A surface Hf atom (bonded to 6 O, and to F of the adsorbate; 1.6 Å below the adsorbate-free surface's top heavy atom) beside reacted F2 (split into F (on N) and F (on Hf)) on aminated m-HfO₂(001) with 3.8 bridging NH₂/nm² and 3.8 bridging OH/nm² (coverage 0.95 per nm²) was studied in r2SCAN ΔSCF on r2SCAN+rVV10 geometries (remark: its lab check passed, but had no case like this; the surface is metastable, as it has a lower form; its calibration, in a metal, may not carry over; other products may be lower; less sure for a transition metal in a compound), where its BE(Hf 4f7/2) relative to E_vac of the surface prior to adsorption (single-line experimental calibration) equals 21.02 eV.

Within HISS, an O dangling bond (backed by one Si) with Cl in place of the O near the interface of SiO2 on Si0.75Ge0.25(110) strained to Si (5.8 Å into the amorphous SiO2 from interface 1) (remark: one site in one model; shallow levels aren't counted) is found to have a charge state stable throughout the band gap of Si₀.₇₅Ge₀.₂₅ of 0.00 e.

Within DFT (r2SCAN), an O atom (bonded to 2 Ga and 1 Zn; 2.86 Å from the defect) at an O vacancy holding one H (charge -1; as H on metal; the missing O was bonded to 2 Ga and 1 Zn; nearest metals Ga at 1.2 Å, Ga at 1.7 Å, Zn at 2.7 Å, Ga at 3.5 Å and Zn at 3.6 Å) in amorphous Ga-Zn oxide (Ga:Zn = 1:1) (remark: not checked against measurements; a learned potential made the glass; metals trap two of the electrons; without the cell's charged background, about 0.2 eV higher per unit of positive charge; with the core hole its sign may differ) is found to have an initial-state O 1s core-level shift (CLS) from the mean O binding energy in the defect-free film of -0.32 eV and an initial-state O 1s core-level binding energy shift relative to the same atom in the defect-free structure of 0.20 eV.

Cl on S's site next to N on S's site in 2H-MoS2 [P63/mmc] (2H polytype, at the measured lattice, charge 0, atom: Cl with 3 Mo at 2.52 Å, 1 N at 2.75 Å and 6 S at 3.18 to 3.19 Å, part of the defect) was studied in r2SCAN ΔSCF (remark: such values missed their lab check, which had only other elements), where its Cl 2p core-level binding energy shift relative to substitutional Cl on the S site in charge state +1 equals -0.92 eV, its initial-state contribution to the Cl 2p core-level shift relative to substitutional Cl on the S site in charge state +1 equals -0.87 eV and its final-state screening term in ΔEB(Cl 2p) relative to Cl_S(q = +1) equals -0.05 eV.

the MoO₂I₂–MoSi₂(110) adsorption system (tetragonal substrate, molybdenum/silicon surface termination) was studied in rev-vdW-DF2 (remark: this method missed its lab check on binding energies), where its harmonic-oscillator adsorption free energy at 10 Pa, 200 °C equals -3.04 eV, its harmonic-oscillator adsorption free energy at 10 Pa, 300 °C equals -2.75 eV and its harmonic-oscillator adsorption free energy at 10 Pa, 400 °C equals -2.47 eV.

S trapped at a vacancy of N in TaN [P-6m2] (S next to 6 Ta and 8 N) was studied in PBEsol on rescaled r2SCAN geometries (remark: not checked against measurements; the small cell strains the interstitial, raising its energy), where its interstitial S–vacancy binding energy without zero-point correction (positive = attractive) equals 8.89 eV and its S–vacancy binding energy (relative to interstitial S, positive for attraction, with r2SCAN ZPE correction) equals 8.89 eV.

Within DFT-PBEsol, the band of the rock of GeH3 bonded to Ge (2 modes per cell) at the reacting site after the step GeH4(g) + Cl* → GeH3* + HCl(g) (at a surface Ge atom next to Si) on Cl/Si(001)-(2×1) (2.4 nm² cell) (remark: not checked against measurements; the product may have lower forms) is found to have an out-of-plane IR intensity per cell of 0.1 km/mol.

H₂O(ads) on Ru(0001) at a preadsorbed TMM coverage of 2.9 nm⁻² (1.02 nm² cell, tmm: trimethylenemethane) was studied in rev-vdW-DF2 (remark: this method missed its lab check on clean surfaces), where its energy of adsorption (negative = exothermic) equals -0.18 eV.